* the gas-phase reaction Hf(CH3)2Cp2 → Hf(CH2)Cp2 + CH4: rev-vdW-DF2//PBE0-D3(BJ) (remark: not checked against measurements) reaction enthalpy at 298 K 159.6 kJ/mol
* F-terminated bixbyite Y2O3(111) (9.3 F nm⁻²), surface Y atom (bonded to 3 O and 3 F; 1.0 Å below the surface's top heavy atom; one of 2 alike): PBEsol ΔSCF on r2SCAN+rVV10 geometries (remark: its lab check passed, but had no case like this; one of several forms of this termination; its calibration, in a metal, may not carry over; less sure for a transition metal in a compound) core-level Y 3d5/2 binding energy (from the vacuum level, calibrated to one measured line) 162.23 eV
* gas-phase reaction SbMe3 + NH3 → SbMe2(NH2) + CH4: CCSD(T)//PBE0-D3(BJ) (remark: not checked against measurements; the barrier from the reactants' complex may be much higher) activation enthalpy at 298 K (one step, from separated reactants) 199.5 kJ/mol
* CH2NH adsorbed on the Ru (0001) facet: rev-vdW-DF2 zero-point energy change on adsorption 0.05 eV, net Bader charge on the adsorbate -0.47 e, work function change on adsorption (one adsorbate per 1.02 nm²) -0.47 eV, highest harmonic wavenumber of the adsorbate 3322 cm-1
* amorphous InGaZnO4 with a low mass density of 5.53 g cm⁻³, O atom (bonded to 2 In and 1 Ga; 3.48 Å from the defect) at interstitial H (charge -1; as a hydroxyl; nearest metals Zn at 2.3 Å, Zn at 2.4 Å, Ga at 3.0 Å, In at 3.0 Å and Zn at 3.0 Å): DFT (r2SCAN) (remark: not checked against measurements; a learned potential made the glass; metals trap two of the electrons, and in HSE06 such forms are almost never as stable as charge +1; includes a lasting rearrangement of the glass; without the cell's charged background, about 0.2 eV higher per unit of positive charge; with the core hole its sign may differ) initial-state O 1s binding-energy shift (relative to its element's mean in the defect-free film) 0.29 eV, initial-state O 1s binding-energy shift (relative to the same atom without the defect) -0.24 eV
* the second intermediate in the aqueous cleavage of the Si-O bond of Si(OSiH3)3-OSiH3 (a cluster model of SiO2) by acid hydrolysis with H3O⁺, 3 further explicit waters, etchant at 1 mol/L, associative path; at this point: adduct: ωB97M-V/SMD//B3LYP-D4 Si-O Wiberg bond order (bond to the leaving group) 0.35, intrinsic atomic orbital charge on the central Si 1.89 e, intrinsic atomic orbital charge on the leaving O -0.83 e
* GaN, nitrogen on the gallium site, charge +1, C3v symmetry, local vibrational mode: the 3rd highest of 5, mostly of atoms other than the defect's N, in a phonon gap: RPBE at r2SCAN's lattice (remark: its lab check passed, but had no case like this) harmonic wavenumber 460 cm-1
* amorphous In-Ga-Zn oxide (In:Ga:Zn = 2:1:3), O atom (bonded to 3 In and 1 Ga; 3.50 Å from the defect) at interstitial H (charge -1; as a hydroxyl; nearest metals Zn at 2.4 Å, Ga at 2.5 Å, In at 2.7 Å, In at 2.7 Å and In at 2.7 Å): LAK on r2SCAN geometries (remark: such values missed their lab check; a learned potential made the glass; metals trap two of the electrons, and in HSE06 such forms are almost never as stable as charge +1; includes a lasting rearrangement of the glass; the sign means little, as η is near 1) quadrupole coupling C_Q of ¹⁷O 2.68 MHz
* W(110) (clean surface), reaction Ta(NtBu)(NMe2)3 → C10H26N4Ta* + H* (by C-H scission; Ta(NtBu)(NMe2)3 = (tert-butylimido)tris(dimethylamido)tantalum) at a full inhibitor layer of butanethiol (bound by BuSH → C4H9* + S* + ½ H2; 2.7 per nm²), simulation cell cross-section 1.48 nm²: r2SCAN+rVV10 (remark: not checked against measurements) transition-state energy (relative to the separated reactants) 0.47 eV, activation barrier (from the adsorbed state) 1.39 eV, shift of the transition-state energy by the inhibitor (inhibited less uninhibited surface, each at its best site) 4.50 eV, reaction energy (from the separated reactants to the adsorbed products) 0.00 eV
* HCl on AlN(0001) with 0.75 F per top Al atom, molecular adsorbate, areal density 1.00 nm⁻²: rev-vdW-DF2//r2SCAN+rVV10 (remark: not checked against measurements; the slab has an unscreened polarization field; at best metastable, as a reacted form is lower in r2SCAN+rVV10; a bond of the surface opens) adsorption energy (negative if bound) -0.98 eV
* bare C54-phase TiSi2(001), C atom (in C8H21N2Si; bonded to N and 3 C; one of 2 alike) of reacted SiH2(NHtBu)2 (split into C8H21N2Si (on Si and Ti) and H (on Si)), 0.64 nm⁻² coverage: RPBE ΔSCF on r2SCAN+rVV10 geometries (remark: its lab check passed, but had no case like this; the thin slab distorts; the surface is metastable, as it has a lower form; other products may be lower; the hole is probably overscreened in this small cell) core-level C 1s binding energy (from the Fermi level, calibrated to one measured line) 286.78 eV
* cubic Si [#227], Lomer dislocation, Burgers vector 1/2⟨110⟩, line along ⟨110⟩, glide plane (001), core structure: 5/7 ring, dipole array with cores 19 Å apart: HSE06 on r2SCAN geometries (remark: this method missed its lab check; the crystal between the cell's cores is strongly sheared) highest filled level above the bulk valence band (with a bulk gap of 1.15 eV) 0.23 eV, lowest empty level above the bulk valence band (with a bulk gap of 1.15 eV) 0.93 eV
* clean Cu(111) vs. SiOCH modelled as methylated a-SiO2 with 2.8 Si-CH3/nm² and 1.4 OH/nm², initial uptake of RuO4 after the inhibitor bis(dimethylamino)dimethylsilane (100 Pa; a full layer wherever it stays), precursor partial pressure 10 Pa: transition-state theory on optB88-vdW//r2SCAN+rVV10 (no better than guessing on published processes) (remark: r2SCAN+rVV10 missed its lab check on sticking probabilities; first steps on ideal surfaces, not a film's selectivity; one patch of a glass that a learned potential made; the limits are for a further step that takes 1 s or no time; the slab may have a lower form; this approach missed its lab check on selectivity; uptake on Cu(111) may be too high; uptake on SiOCH may be too low) lower limit of log10 of the uptake rate on Cu(111) over that on SiOCH (150 °C) 0.1, lower limit of log10 of the uptake rate on Cu(111) over that on SiOCH (250 °C) 0.3, lower limit of log10 of the uptake rate on Cu(111) over that on SiOCH (350 °C) 0.6, upper limit of log10 of the uptake rate on Cu(111) over that on SiOCH (150 °C) 2.8, upper limit of log10 of the uptake rate on Cu(111) over that on SiOCH (250 °C) 5.5, upper limit of log10 of the uptake rate on Cu(111) over that on SiOCH (350 °C) 7.3
* Si28B24N54C8H10 model of amorphous SiBCN with 8 at.% hydrogen, reaction B-N + NH3 → B-NH2 + H-N of one molecule with one B-N bond, at a representative 1.58 Å B–N bond, attacked B coordinated by 3 N, leaving N by 3 B and 1 Si at 103°, 106° and 136° to the bond: r2SCAN+rVV10 (remark: this method missed its lab check on reaction energies; the glass is a bond-switching model; other bonds change too; this glass's gap and easiest reactions may be those of defects) reaction energy (from the free gas and the empty glass, negative if favourable) 0.44 eV
* Mo3Re2C [P4132], r2SCAN structure: HSE06 + Boltzmann transport with a constant relaxation time (remark: the same calculation in r2SCAN missed its lab check on Hall coefficients for a constant mean free path) ordinary weak-field Hall coefficient at 295 K (negative if electron-like) -1.42 ×10⁻¹⁰ m³/C
* La_Al point defect in a-Al2O3 sandwiched by Mo(110) contacts, 2.7 Å from the outermost electrode plane at interface 1, site bonded to 4 O, 8.9×10¹³ cm⁻²: hybrid DFT (HSE06) (remark: one site in one model; includes a wider rearrangement of the stack; a hybrid's energy for a metal is a doubtful reference; not checked against measurements) formation energy at the electrode's Fermi level (against double hcp La and fcc Al) -0.29 eV
* tetragonal (P42/nmc) ZrO2 with Be on 3.12% of the cation sites and compensating vacancies on 1.56% of the O sites, clamped to the polar phase's (111) plane at -2% biaxial strain, in its own lowest orientation, one quasi-random Zr31BeO63 cell: DFT-LDA (remark: the same calculation in r2SCAN+rVV10 missed its lab check; linear only in small fields) mean static permittivity (at fixed strain) 35.5, static permittivity normal to the film (at fixed strain, with its fourfold axis at about 55° to the film's normal) 41.0, lowest principal static permittivity (at fixed strain) 21.4, middle principal static permittivity (at fixed strain) 36.1, highest principal static permittivity (at fixed strain) 49.1
* PdAl [P213], interstitial Al, in an open site, not as a dumbbell, lowest such form found: DFT (r2SCAN) relaxation volume (128-site supercell) 21.7 Å³
* e + AlH3(CO) → CO + AlH3+ + 2e (dissociative ionization, gas phase): ωB97M-V//ωB97X-D3(BJ) (remark: not checked against measurements) thermochemical threshold energy at 0 K 10.77 eV
* m-HfO2, oxygen-site vacancy neighboring fluorine on the oxygen site, first O site 3-coordinate by Hf, mean 2.08 Å, second O site 3-coordinate by Hf, mean 2.08 Å, spin-only moments 0 μB (charge +3) and 1 μB (charge +2): HISS (remark: the pair isn't bound at some charges; the host also self-traps holes; such values missed their lab check) emission width at 0 K (hole capture at charge +2) 0.54 eV
* amorphous In-Zn-O with In:Zn = 1:1, In atom (bonded to 5 O; 3.62 Å from the defect) at an O vacancy holding one H (charge +1; as H on metal; the missing O was bonded to 1 In and 3 Zn; nearest metals Zn at 1.9 Å, Zn at 2.0 Å, Zn at 2.2 Å, In at 2.4 Å and Zn at 3.0 Å): HSE06 on r2SCAN geometries (remark: such values missed their lab check, which had only other elements; a learned potential made the glass) quadrupole coupling C_Q of ¹¹⁵In -328 MHz
* Si2N2O [Cmc21], vacancy of Si, net spin 1 μB at charge -1 and 0 μB at charge -2, in a metastable form at charge -1: DD-r2SCAN (remark: one charge is never the lowest (negative U); from an extrapolated curve; such barriers missed their lab check, and real ones can be far lower) classical capture barrier from the configuration-coordinate curves (hole capture at charge -2) 0.95 eV
* monoclinic HfZrO4 [#7], fluorine on the oxygen site, polar orthorhombic phase, Hf and Zr in alternate (001) planes, charge -1, on the O site with 2 Zr at 2.03 to 2.16 Å and 1 Hf at 2.13 Å, atom: F with 2 Zr at 2.21 to 2.24 Å, 1 Hf at 2.26 Å and 6 O at 2.44 to 2.84 Å, part of the defect: HSE06 ΔSCF on r2SCAN geometries (remark: such values missed their lab check, which had only other elements) core-level F 1s binding-energy shift (relative to F on O's site at charge +1) -0.53 eV
* β-Si3N4 [P63/m], Cr on Si's site, charge 0, spin 1, about Cs symmetry, nucleus: Si with 4 N at 1.73 to 1.74 Å, 2.98 Å from the atom with the most spin: r2SCAN on HSE06 geometries net spin on the atom (in its Voronoi cell) 0.006 electrons
* alpha-BeO, oxygen-site vacancy neighboring fluorine on the oxygen site, charge +1, atom: F with 4 Be at 1.75 to 2.09 Å, part of the defect: r2SCAN ΔSCF (remark: such values missed their lab check, which had only other elements) core-level F 1s binding-energy shift (relative to F on O's site at charge +1) -0.29 eV, initial-state part of the F 1s shift (relative to F on O's site at charge +1) -0.22 eV, final-state (screening) part of the F 1s shift (relative to F on O's site at charge +1) -0.07 eV
* diamond (C), hydrogen interstitial neighboring a carbon interstitial, lowest-energy structure taken separately for each charge: hybrid DFT (HSE06) transition level above valence band (+1/0) 1.07 eV, pressure coefficient of the transition level's height above the valence band (+1/0) 1 meV/GPa, pressure coefficient of the transition level's depth below the conduction band (+1/0) 4 meV/GPa
* isolated neutral Xe–Tl atom pair, lowest state identified, atoms colliding head-on, vs. initial relative kinetic energy: scalar-relativistic CCSD(T) (remark: not checked against measurements; less sure, as one determinant describes the pair poorly) distance of closest approach (at 1000 eV) 0.791 Å
* amorphous SiO2 with 2.1 OSiMe3 and 2.1 OH per nm², etch step (*O)3Si(OH) + HCl(g) → (*O)2SiCl(OH) + *OH (HCl breaking the Si-O back bond), at the Si that starts bonded to O at 1.61, O at 1.61, O at 1.62 and O at 1.65 Å, whose 1.65 Å bond breaks, 1.45 nm² cell: RPBE//r2SCAN+rVV10 (remark: not checked against measurements; one patch of a glass that a learned potential made; one site of one small amorphous model; the reference surface relaxed to a lower form) adsorption energy before reaction (negative if bound) 0.31 eV, reaction energy (from the separated reactants to the product) 2.12 eV, reaction energy (from the separated reactants to the product, at the best site found) 0.17 eV
* gaseous MoCl4I, name: tetrachloroiodomolybdenum: ωB97M-V without VV10//ωB97X-D3(BJ) dipole moment 0.44 D
* amorphous indium gallium zinc oxide with an atomic ratio of In:Ga:Zn = 1:3:2, O atom (neighbours Zn at 1.90 Å (which has 4 O), Ga at 1.91 Å (4 O), Ga at 1.93 Å (4 O); 1.77 Å from the defect) at an O vacancy (charge +1; the missing O was bonded to 2 Ga and 1 Zn; nearest metals Ga at 1.7 Å, Ga at 1.7 Å, Zn at 2.6 Å, Ga at 3.3 Å and Zn at 3.5 Å): LAK on r2SCAN geometries (remark: a learned potential made the glass; this form is never the stable one in HSE06) net s spin on the atom (in its PAW sphere) 0.010 electrons, net p spin on the atom (in its PAW sphere) 0.059 electrons
* the gas-phase ion-pair formation e⁻ + Si(SiMe3)F3 → Si(SiMe3)F2⁺ + F⁻ + e⁻: PBE0-D3(BJ)//ωB97X-D3(BJ) (remark: not checked against measurements) thermochemical threshold energy at 0 K 10.17 eV
* dissociative ionization of gaseous W(CO)5(PH3) by electron impact to give W(CO)4(PH3) + CO⁺ + 2 e⁻: ωB97M-V//ωB97X-D3(BJ) (remark: not checked against measurements) thermochemical threshold energy at 0 K 16.12 eV